compound & symmetry & case & functional & remark & result \\
\hline
Ir & Fm-3m & biaxial tension, ε_xx = ε_yy, σ_zz = 0, z ⊥ (100) & DFT-PBEsol & not checked against measurements; in r2SCAN an instability sets in before the peak & theoretical biaxial strength at the first true-stress peak 39.8 GPa; engineering strain at the ideal biaxial strength 11.1 % \\
GaAs & F-43m & biaxial tension, ε_xx = ε_yy, σ_zz = 0, z ⊥ (111) & DFT-PBEsol & not checked against measurements & theoretical biaxial strength at the first true-stress peak 12.3 GPa; engineering strain at the ideal biaxial strength 20 % \\
Mo & Im-3m & biaxial tension, ε_xx = ε_yy, σ_zz = 0, z ⊥ (100) & RPBE & not checked against measurements & theoretical biaxial strength at the first true-stress peak 26.6 GPa; engineering strain at the ideal biaxial strength 8.5 % \\
HfO2 & P2_1/c & baddeleyite cell with a < b < c and monoclinic angle 100°, strained equibiaxially in tension in (010), out-of-plane dimension free to relax & RPBE & not checked against measurements; in r2SCAN an instability sets in before the peak & theoretical biaxial strength at the first true-stress peak 10.3 GPa; engineering strain at the ideal biaxial strength 5 % \\
WSi2 & I4/mmm & C11b structure, equibiaxial tension in the (001) plane, out-of-plane stress relaxed & RPBE & not checked against measurements; in r2SCAN an instability sets in before the peak & theoretical biaxial strength at the first true-stress peak 34.9 GPa; engineering strain at the ideal biaxial strength 16 % \\
TaN & P-6m2 & structure type WC, equal biaxial tensile strain parallel to (10-10), stress-free along the normal & DFT-PBEsol & not checked against measurements & theoretical biaxial strength at the first true-stress peak 59.1 GPa; engineering strain at the ideal biaxial strength 16 % \\
InP & F-43m & biaxial tension, ε_xx = ε_yy, σ_zz = 0, z ⊥ (110) & HSE06 on r²SCAN geometries & not checked against measurements & biaxial σ_ideal (est. at r2SCAN peak strain) 12.0 GPa \\